First-principles data

Calculations on amorphous Ta0.9Al0.1O2.4 on GaAs with r2SCAN with hybrid band edges (remark: a learned potential made the glass; this method failed its lab check) yield a conduction band offset (barrier for electrons) of 1.259 eV and a valence band offset (barrier for holes) of 3.256 eV.

Calculations on the interface between a-Y0.7Ta0.3O1.8 and 4H-SiC with dielectric-dependent PBE0 (remark: a learned potential made the glass) yield a theoretical E_g,ins of 5.874 eV.

With r2SCAN with HSE06 band edges, we obtain for the interface between CoSi2 and InAs(001) (remark: this method failed a lab check: a barrier's change between two contacts on one III–V crystal; this method failed a lab check: a barrier's change between two nitrides or other such compounds on Si or Ge) a Schottky barrier to the conduction band of -0.31 eV and a Schottky barrier to the valence band of 0.56 eV.

With r2SCAN+rVV10 with HSE06 band edges, we obtain for the HfS2 monolayer/NbC(100) interface (remark: this method failed a lab check: a barrier's change between two contacts, against spectra) a Schottky barrier to the conduction band of 0.261 eV and a Schottky barrier to the valence band of 1.792 eV.

With HSE06 + SOC, we obtain for AlAs/Zn0.25Mg0.75S on GaAs(110) (remark: this method failed a lab check: barrier for electrons) a conduction band offset ΔE_c (positive if lower in AlAs) of 0.019 eV.

Calculations on the interface between WGe2 and ZnTe(110) with r2SCAN yield an energy per unit interface area of 1.29 J/m².

With r2SCAN, we obtain for the interface between NiSi2 and Si(111), with B segregation an energy per unit interface area of 0.68 J/m².

Calculations on the 2D heterostructure Sb2Te3/PtO2 with HSE06 with r2SCAN's spin-orbit shift yield a theoretical E_g(PtO2) of 3.429 eV and a theoretical E_g(Sb2Te3) of 0.718 eV.

Calculations on K0.5Na0.5TaO3/KTaO3 on K0.5Na0.5TaO3(001) with a dielectric-dependent hybrid + SOC (remark: this method failed a lab check: barrier for electrons) yield a conduction band offset ΔE_c (positive if lower in K0.5Na0.5TaO3) of -0.127 eV.

With r2SCAN+rVV10, we obtain for TiO2(100) [P42/mnm] on top of Bi2MoO6(110) [Pca21] an ideal work of separation (W_sep) of 0.69 J/m², a shortest nearest-neighbour distance across the interface of 1.79 Å and an interface dipole potential of 1.18 eV.

With r2SCAN+rVV10, we obtain for Pd(111) [Fm-3m] on top of MgI2(0001) [P-3m1] (remark: this method failed a lab check: work of separation) an ideal work of separation (W_sep) of 0.69 J/m².

With r2SCAN+rVV10, we obtain for I41/a CaZnF4(001) on P4/mmm TlAlF4(001) an ideal work of separation (W_sep) of 0.19 J/m², a shortest nearest-neighbour distance across the interface of 3.06 Å and an interface dipole potential of 0.43 eV.

Calculations on (001)-oriented IrSi contact on (111)-oriented silicon, with antimony substituted for silicon at the interface (1.3·10¹⁴ at./cm²) with r2SCAN (remark: the contact is strongly strained; an idealized interface; this method failed its lab check) yield an energy change on moving the impurity from the main interface site to a substitutional site in the silicon interior of 0.80 eV, an energy at the substitutional site in the sixth Si atomic layer relative to the main interface site of 0.67 eV, a relative energy (Si site in the 3rd Si atomic layer vs. main interface site) of 0.42 eV, a relative energy (Si site in the 2nd Si atomic layer vs. main interface site) of 0.23 eV, an E(Si site, 1st atomic layer of Si) − E(main interface site) of 0.00 eV and an energy at the Si site in bulk IrSi relative to the main interface site of 0.55 eV.

With r2SCAN+rVV10, we obtain for berlinite-structured GaPO4(01−12) with a CuAu(101) overlayer an interlayer distance at the interface of 1.93 Å.

With r2SCAN+rVV10, we obtain for HfO2(101) (tetragonal zirconia type) with a Pt3Sn(111) overlayer an interlayer distance at the interface of 2.16 Å.

With r2SCAN+rVV10, we obtain for RuB2(110) [Pmmn] on top of NdS2(100) [P21/c] (remark: this method failed a lab check: work of separation) an ideal work of separation (W_sep) of 1.30 J/m².